First-principles data

Crystal & Symmetry & Functional & Lowest optical phonon at the zone centre (negative if imaginary) [cm⁻¹] \\
\hline
Ni₃Pt₄W₂ & C2/m, no. 12 & DFT-PBEsol & 80.08 \\